Computed values

GGA-PBEsol gives BaAs2O6 (C2/c) (+1.5% uniaxial strain along [001], other dimensions held) (remark: doubtful) a hole effective mass mh* harmonically averaged over directions of 1.813 mₑ. GGA-PBEsol predicts that zinc hafnium sulfide (ZnHfS3) (R-3) (at 6 gigapascals) has a hole effective mass mh* harmonically averaged over directions of 0.511 mₑ.